| Formula | Symmetry | System | measured | Method | Result |
|---|---|---|---|---|---|
| Hf4Ru5Li | P4/mmm | - | - | r2SCAN | bulk modulus 176 GPa |
| PbSe | Cmcm | on the lattice of PbS | unstrained PbSe (Fm-3m): band gap = 0.28 eV (direct) | rev-vdW-DF2 | calculated band gap 0.41 eV |